Computed values

1. tetragonal Co2ZrGe2 (I4/mmm), ε_biax = +0.8% in the (110) plane: HSE06 DOS near E_F (about ±0.2 eV) 0.332 states/eV per atom, energy difference ΔE with respect to the unstrained lattice 2.201 meV/atom, avg. in-plane stress (+ = tension) 2.993 GPa
2. orthorhombic TaWMo (Amm2): r2SCAN+SOC DOS near E_F (about ±0.2 eV) 0.432 states/eV per atom
3. monoclinic IrAl3 (P2/c), lattice parameters set to AgAl3 values: LDA DOS near E_F (about ±0.2 eV) 0.430 states/eV per atom
4. MgNi (R-3m): optB86b-vdW DOS near E_F (about ±0.2 eV) 0.737 states/eV per atom
5. CoNiGeSi3 (R3m): vdW-DF-C09 DOS near E_F (about ±0.2 eV) 0.193 states/eV per atom
6. orthorhombic Ir2PtCuAl4 (C222): vdW-DF3-opt1 DOS near E_F (about ±0.2 eV) 0.306 states/eV per atom
7. monoclinic Sr2CdIn3 (Cm): TM DOS near E_F (about ±0.2 eV) 0.392 states/eV per atom
8. tetragonal VW3 (P4/mmm): HSE12 DOS near E_F (about ±0.2 eV) 0.272 states/eV per atom, Fermi-surface average of v_F 8.313 10⁵ m/s, polycrystalline shear modulus in the Voigt-Reuss-Hill approximation 131.2 GPa, E_Hill 344.9 GPa, c11 477.7 GPa, c12 258.1 GPa
9. tetragonal W2B (I4/mcm): SCAN+rVV10 DOS near E_F (about ±0.2 eV) 0.518 states/eV per atom
10. tetragonal TaIrRhAl (I-4m2): vdW-DF3-opt2 DOS near E_F (about ±0.2 eV) 0.400 states/eV per atom, Fermi-surface average of v_F 3.484 10⁵ m/s
11. tetragonal NiPtCu8 (P4/m), ε_biax = -0.8% in the (001) plane: HSE06 (remark: doubtful) DOS near E_F (about ±0.2 eV) 0.298 states/eV per atom
12. cubic ScAu2Ga (Fm-3m): PBEsol+SOC DOS near E_F (about ±0.2 eV) 0.424 states/eV per atom, Fermi-surface average of v_F 7.174 10⁵ m/s
13. cubic TiNi4Ga (F-43m), lattice parameters set to ZrNi4Ga values: BEEF-vdW DOS near E_F (about ±0.2 eV) 1.037 states/eV per atom
14. Ti6LiAs2 (P-62m): r2SCAN DOS near E_F (about ±0.2 eV) 0.871 states/eV per atom
15. trigonal SnSiGe2 (P3m1): WC DOS near E_F (about ±0.2 eV) 0.101 states/eV per atom
16. hexagonal PtCuGa (P63/mmc): PBEsol DOS near E_F (about ±0.2 eV) 0.292 states/eV per atom
17. BaCaAg2Sn2 (Imm2), -0.75% biaxial strain in the (100) plane: HSE06 DOS near E_F (about ±0.2 eV) 0.219 states/eV per atom, energy difference ΔE with respect to the unstrained lattice 0.825 meV/atom, avg. in-plane stress (+ = tension) -0.625 GPa
18. tetragonal Sn2CGe (P-4m2): HSE06 DOS near E_F (about ±0.2 eV) 0.020 states/eV per atom
19. hexagonal Zn5Si (P-62m): HISS+SOC DOS near E_F (about ±0.2 eV) 0.238 states/eV per atom
20. tetragonal BaSrTa2N2S4 (I4mm): PBEsol DOS near E_F (about ±0.2 eV) 0.223 states/eV per atom
21. Pd4Se (P-421c), +3.6% uniaxial strain along [001]: OFR2 DOS near E_F (about ±0.2 eV) 0.474 states/eV per atom, energy difference ΔE with respect to the unstrained lattice 3.816 meV/atom, uniaxial stress σ (positive in tension) 2.117 GPa
22. rhombohedral AgAlTe2 (R-3m): LDA (VWN) DOS near E_F (about ±0.2 eV) 0.386 states/eV per atom, Fermi-surface average of v_F 5.601 10⁵ m/s
23. tetragonal MgZr3N4 (I4/mmm): LDA DOS near E_F (about ±0.2 eV) 0.215 states/eV per atom
24. orthorhombic W3Mo5 (Fmmm): PBEsol DOS near E_F (about ±0.2 eV) 0.573 states/eV per atom
25. tetragonal Mn4Fe2GeSi (P-4m2), at p = 4 GPa: HSE06 (remark: doubtful: it relaxed to a cell whose proportions differ from the given one's by over 8%) DOS near E_F (about ±0.2 eV) 0.369 states/eV per atom, spin polarisation in the vicinity of the Fermi level -42.38 %, maximum local spin moment 4.093 Bohr magnetons
26. rhombohedral HgO (R3m): LDA DOS near E_F (about ±0.2 eV) 0.089 states/eV per atom
27. tetragonal SrRuIrAs2 (I-4m2), lattice parameters set to BaRuIrAs2 values: r2SCAN DOS near E_F (about ±0.2 eV) 0.372 states/eV per atom, Drude plasma energy ħω_p averaged over directions 3.274 eV, in-plane Drude plasma frequency 3.656 eV, ω_p ∥ c 2.331 eV, mean ρ_0 × λ over crystal directions 22.98 10⁻¹⁶ Ω m², (ρλ)_ab 19.63 10⁻¹⁶ Ω m²
28. tetragonal AlHf2Ti (P4/mmm), lattice parameters set to HgHf2Ti values: HISS DOS near E_F (about ±0.2 eV) 0.688 states/eV per atom, Fermi-surface average of v_F 4.294 10⁵ m/s
29. orthorhombic CGe7 (Pmm2): rSCAN DOS near E_F (about ±0.2 eV) 0.049 states/eV per atom
30. cubic K2HfRuO6 (Fm-3m), lattice parameters set to K2NbRuO6 values: rev-vdW-DF2+SOC DOS near E_F (about ±0.2 eV) 0.469 states/eV per atom
31. CuZn3Te4 (P-43m), +2% biaxial strain in the (110) plane, other dimensions held: PBEsol DOS near E_F (about ±0.2 eV) 0.502 states/eV per atom, energy difference ΔE with respect to the unstrained lattice 7.491 meV/atom, avg. in-plane stress (+ = tension) 2.142 GPa
32. orthorhombic NbVFe (Imma), ε_biax = +1.2% in the (010) plane: HSE06 DOS near E_F (about ±0.2 eV) 0.517 states/eV per atom, energy difference ΔE with respect to the unstrained lattice 5.551 meV/atom, avg. in-plane stress (+ = tension) 5.316 GPa